Task: estimate the LDA result for antipolar orthorhombic Pbca ZrO2 with cation fractions of 9.38% aluminum and 9.38% vanadium (stress-free, one quasi-random Zr26Al3V3O64 cell) (remark: not checked against measurements).
Answer: shortest edge of the pseudocubic cell 4.934 Å, middle edge of the pseudocubic cell 5.006 Å and longest edge of the pseudocubic cell 5.155 Å

Q: What does r2SCAN give for P21/c monoclinic ZrO2 with 3.12% La and 3.12% Ga cation-site substitution and 1.56% compensating O-site vacancies (stress-free, one quasi-random Zr30LaGaO63 cell) (remark: not checked against measurements)?
A: The shortest edge of the pseudocubic cell is 5.160 Å, the middle edge of the pseudocubic cell is 5.217 Å and the longest edge of the pseudocubic cell is 5.348 Å.

Task: estimate the r2SCAN result for Gd/Sc co-doped ZrO2 (6.25/6.25 cat.%, antipolar o-phase, Pbca) with 3.12% of its O sites vacant for charge balance (stress-free, one quasi-random Zr28Gd2Sc2O62 cell) (remark: not checked against measurements).
Answer: shortest edge of the pseudocubic cell 5.089 Å, middle edge of the pseudocubic cell 5.130 Å and longest edge of the pseudocubic cell 5.258 Å

Q: What does LDA give for the antipolar Pbca phase of Hf0.5Zr0.5O2 with Zn substituted on 3.12% of the cation sites and 1.56% of the O sites vacant for charge compensation (stress-free, one quasi-random Zr16Hf15ZnO63 cell) (remark: not checked against measurements)?
A: The shortest edge of the pseudocubic cell is 4.965 Å, the middle edge of the pseudocubic cell is 5.028 Å and the longest edge of the pseudocubic cell is 5.186 Å.

Task: estimate the r2SCAN result for monoclinic (P21/c) Hf0.5Zr0.5O2 with Y on 3.12% of the cation sites and H on 1.56% of the anion sites (stress-free, one quasi-random Zr16Hf15YO63H cell) (remark: not checked against measurements).
Answer: shortest edge of the pseudocubic cell 5.145 Å, middle edge of the pseudocubic cell 5.204 Å and longest edge of the pseudocubic cell 5.323 Å

Q: What does r2SCAN give for tetragonal (P42/nmc) ZrO2 with Sc on 6.25% of the cation sites and Ta on 6.25% of the cation sites (stress-free, one quasi-random Zr28Sc2Ta2O64 cell) (remark: not checked against measurements)?
A: The shortest edge of the pseudocubic cell is 5.082 Å, the middle edge of the pseudocubic cell is 5.083 Å and the longest edge of the pseudocubic cell is 5.225 Å.

Task: estimate the r2SCAN+rVV10 result for the antipolar Pbca phase of HfO2 with Ba substituted on 3.12% of the cation sites and 1.56% of the O sites vacant for charge compensation (clamped to the polar phase's (001) plane at +1% biaxial strain, in its own lowest orientation, one quasi-random Hf31BaO63 cell) (remark: not checked against measurements).
Answer: shortest edge of the pseudocubic cell 4.973 Å, middle edge of the pseudocubic cell 5.069 Å and longest edge of the pseudocubic cell 5.305 Å

Q: What does LDA give for monoclinic (P21/c) ZrO2 with Ba on 3.12% of the cation sites and compensating vacancies on 1.56% of the O sites (clamped to the polar phase's (111) plane at +2% biaxial strain, in its own lowest orientation, one quasi-random Zr31BaO63 cell) (remark: not checked against measurements)?
A: The shortest edge of the pseudocubic cell is 4.934 Å, the middle edge of the pseudocubic cell is 5.095 Å and the longest edge of the pseudocubic cell is 5.307 Å.

Task: estimate the r2SCAN+rVV10 result for the monoclinic P21/c phase of ZrO2 with 3.12 cat.% Si and an uncompensated O-vacancy site fraction of 1.56% (stress-free, one quasi-random Zr31SiO63 cell) (remark: not checked against measurements).
Answer: shortest edge of the pseudocubic cell 5.128 Å, middle edge of the pseudocubic cell 5.190 Å and longest edge of the pseudocubic cell 5.320 Å

Task: estimate the PBEsol result for tetragonal (P42/nmc) Hf0.5Zr0.5O2 with Si on 6.25% of the cation sites and uncompensated vacancies on 3.12% of the O sites (stress-free, one quasi-random Hf15Zr15Si2O62 cell) (remark: not checked against measurements; the tetragonal cell is distorted, and is tetragonal only on average).
Answer: shortest edge of the pseudocubic cell 5.044 Å, middle edge of the pseudocubic cell 5.054 Å and longest edge of the pseudocubic cell 5.172 Å

Q: What does r2SCAN+rVV10 give for P42/nmc-phase Hf0.5Zr0.5O2 with 6.25% Al and 6.25% Sc cation substitution, compensated by vacancies on 3.12% of the O sites (stress-free, one quasi-random Hf14Zr14Al2Sc2O62 cell) (remark: not checked against measurements; the tetragonal cell is distorted, and is tetragonal only on average)?
A: The shortest edge of the pseudocubic cell is 5.061 Å, the middle edge of the pseudocubic cell is 5.079 Å and the longest edge of the pseudocubic cell is 5.142 Å.

Task: estimate the r2SCAN result for yttrium-doped ZrO2 in the polar Pca2_1 phase, Y on 6.25% of cation sites with compensating V_O on 1.56% of O sites (clamped to the polar phase's (111) plane at +1% biaxial strain, in its own lowest orientation, one quasi-random Zr30Y2O63 cell) (remark: not checked against measurements).
Answer: shortest edge of the pseudocubic cell 5.109 Å, middle edge of the pseudocubic cell 5.145 Å and longest edge of the pseudocubic cell 5.314 Å

Task: estimate the r2SCAN+rVV10 result for the P21/c phase of Hf0.5Zr0.5O2 (clamped to the polar phase's (101) plane at -2% biaxial strain, in its own lowest orientation, one quasi-random Hf16Zr16O64 cell) (remark: not checked against measurements; the monoclinic phase is strongly distorted).
Answer: shortest edge of the pseudocubic cell 4.939 Å, middle edge of the pseudocubic cell 5.193 Å and longest edge of the pseudocubic cell 5.477 Å

Task: estimate the PBEsol result for polar orthorhombic (Pca21) ZrO2 with Y on 6.25% of the cation sites and Nb on 6.25% of the cation sites (clamped to the polar phase's (001) plane at -2% biaxial strain, in its own lowest orientation, one quasi-random Zr28Y2Nb2O64 cell) (remark: not checked against measurements).
Answer: shortest edge of the pseudocubic cell 4.957 Å, middle edge of the pseudocubic cell 5.156 Å and longest edge of the pseudocubic cell 5.280 Å

Task: estimate the r2SCAN result for In-substituted m-phase HfO2 (P21/c) with an In cation fraction of 6.25% and a compensating O-vacancy fraction of 1.56% (clamped to the polar phase's (001) plane at 0% biaxial strain, in its own lowest orientation, one quasi-random Hf30In2O63 cell) (remark: not checked against measurements).
Answer: shortest edge of the pseudocubic cell 5.040 Å, middle edge of the pseudocubic cell 5.248 Å and longest edge of the pseudocubic cell 5.289 Å

Task: estimate the HSE06 result for t-ZrO2 (space group P42/nmc) with 6.25% Sn on cation sites and 3.12% uncompensated V_O per O site (stress-free, one quasi-random Zr30Sn2O62 cell) (remark: not checked against measurements).
Answer: shortest edge of the pseudocubic cell 5.084 Å, middle edge of the pseudocubic cell 5.086 Å and longest edge of the pseudocubic cell 5.211 Å